Calculated properties

1. pristine Pt(111), bis(2,4-dimethylpentadienyl)ruthenium adsorbed, 1.07 nm² cell, gas at 10 Pa: transition-state theory on rev-vdW-DF2//r²SCAN+rVV10 (remark: this method missed its lab check on desorption; its electronic state is in doubt; the adsorbed molecule has a nearly broken bond) log10 of the equilibrium fractional coverage by the intact molecule, ignoring reactions (250 °C) 0.0